[HSE06] GaAs (gallium arsenide), vacant gallium site paired with nitrogen on the arsenic site (VGa–NAs), charge -1, spin 1, about Cs symmetry, nucleus: As with 3 Ga at 2.44 to 2.46 Å, with the most spin, mean of 2 alike: quadrupole coupling constant e²qQ/h of ⁷⁵As = 85.0 MHz, quadrupolar asymmetry parameter η_Q = 0.17, Voronoi spin population of the atom = 0.460 electrons, N_s↑ − N_s↓ in the atom's PAW sphere = 0.021 electrons, PAW-sphere p spin population of the atom = 0.229 electrons
[DD-PBE0 on HSE06 geometries] quartz (SiO2) [P3221], nitrogen on the oxygen site paired with arsenic on the silicon site (NO–AsSi), charge -1, spin 1/2, about C1 symmetry, nucleus: As with 1 N at 1.70 Å and 3 O at 1.80 to 1.95 Å, part of the defect and with the most spin (remark: this charge is never the stable one): quadrupole coupling constant e²qQ/h of ⁷⁵As = -223 MHz, Voronoi spin population of the atom = 0.391 electrons